Simulation summary

Crystal	Space group	Case	Functional	Computed band gap [eV]
KRbAsOF<sub>5</sub>	Imm2, #44	-	OFR2	3.33
Mg5La2Sc	I4/mmm	(100) surface, 7.5 Å film	r2SCAN meta-GGA	0.00
Au<sub>3</sub>In<sub>4</sub>Sn<sub>2</sub>(1 0 0)	I-4m2, #119	9.3-Å-thick slab	HSE06 hybrid DFT	0.00
Hf<sub>6</sub>CuTe<sub>2</sub>	-	film, in (10-10) orientation,, about 13 Å thick, orientation given in the ordered crystal's axes, with zirconium in place of the outermost hafnium	HISS	0.00
Rb<sub>2</sub>CdSnCl<sub>6</sub>(10-10)	R-3, #148	4.4-Å-thick slab	TASK	5.46
CuAlSeS	P-4, #81	-	HSE06 hybrid DFT	2.76
Y<sub>3</sub>Pd<sub>2</sub>Zn(10-10)	P-3m1, #164	12.8-Å-thick slab	HISS	0.00
CoAuSn4	P4/mmm	(101) surface, 3.7 Å film	HSE06 hybrid DFT	0.00